A neutral H interstitial defect (H<sub>i</sub>) in Cl1 O4 Sb3 (No. 13) (32-site supercell, all Δμ = 0 relative to the elemental phases) was studied in r2SCAN (remark: doubtful: a missing or small moment may come from starting with too little spin, or none), where its defect formation energy equals 1.60 eV. A neutral Se self-interstitial (Se<sub>i</sub>) in Ca4 Mg1 Se5 (No. 166) (40-site supercell, all Δμ = 0 relative to the elemental phases) was studied in r2SCAN, where its defect formation energy equals 1.96 eV. Within HSE06, a neutral missing C atom (VC) in C3 N1 Sc8 (No. 166) (24-site supercell, all Δμ = 0 relative to the elemental phases) (remark: doubtful: it includes the strain energy of another functional's geometry) is found to have a defect formation energy of 2.40 eV. A neutral S-on-Mo antisite in W3MoS2Te6 (Pmm2) (48-atom cell, from the pure elements) was studied in HSE06 (remark: doubtful: it includes the strain energy of another functional's geometry), where its defect formation energy equals 4.80 eV. Within HSE06, a neutral Al vacancy (site 2 of 3) in Ti2Cu3Al3 (Pmmm) (32-atom cell, from the pure elements) (remark: doubtful: it includes the strain energy of another functional's geometry) is found to have a defect formation energy of 2.53 eV. Within PBEsol, a neutral missing W atom (Va<sub>W</sub>) in Si6 Ti1 V1 W1 (No. 3) (36-site supercell, all Δμ = 0 relative to the elemental phases) is found to have a defect formation energy of 3.12 eV. Neutral antisite Cu on the Au sublattice (CuAu) (site 3 of 3) in Au5 Ca6 Cu1 (No. 12) (36-site supercell, all Δμ = 0 relative to the elemental phases) was studied in HSE06 (remark: doubtful: it includes the strain energy of another functional's geometry), where its defect formation energy equals 1.30 eV. Within PET-MAD-S 1.6 (machine-learned potential), a neutral C interstitial defect (C<sub>i</sub>) in Cu1 Ni4 Ta1 (No. 216) (24-site supercell, all Δμ = 0 relative to the elemental phases) (remark: doubtful) is found to have a defect formation energy of 2.15 eV.